Simulation summary

1. CuCrHfS4(110) surface (Imma), a half layer of Cu termination above S, from the bulk band edges: r2SCAN electron affinity 4.95 eV
2. SrGa2O4 (Ama2), (100) surface, ending in GaO over O, from the bulk band edges: r2SCAN electron affinity 4.80 eV